BeMn3O4 (P-43m) by DFT (r2SCAN) => net magnetic moment μ 0.00 Bohr magnetons per atom
tetragonal EuBr2 (P42/mnm, tetragonal) by DFT (r2SCAN) => net magnetic moment μ 2.33 Bohr magnetons per atom
orthorhombic MgBeTe2 (Pmc21, orthorhombic) by r2SCAN+rVV10 => net magnetic moment μ 0.00 Bohr magnetons per atom
MnPtBe2 (Fm-3m) by DFT (r2SCAN) => net magnetic moment μ 0.87 Bohr magnetons per atom
tetragonal Fe6Zn2C (P4/mmm, tetragonal) by DFT (r2SCAN) => net magnetic moment μ 1.64 Bohr magnetons per atom
RbMnCl3 (Pm-3m) by r2SCAN+U => net magnetic moment μ 0.00 Bohr magnetons per atom
monoclinic Sr3Al2P4 (C2/c, monoclinic) by DFT-PBE => net magnetic moment μ 0.00 Bohr magnetons per atom
UPt2B (P6222) by DFT-PBE => net magnetic moment μ 0.66 Bohr magnetons per atom